First-principles data

HISS run on (110)-oriented TiNaCs2F6 surface (space group #225), film thickness 12.3 Å (remark: doubtful: this k-mesh is coarse for a metal) finished: conduction band minimum below the vacuum level = 1.39 eV